| Crystal | Symmetry | Method | ρ_calc [g/cm³] | Decomposition energy (negative if stable) [meV per atom] | Crystal binding energy relative to isolated atoms [eV/atom] | Total DOS at the Fermi energy [per eV per atom] |
|---|---|---|---|---|---|---|
| NaTa12Nb4W5TeSe | P4mm | DFT (r2SCAN) | 14.19 | 55 | 7.12 | 0.84 |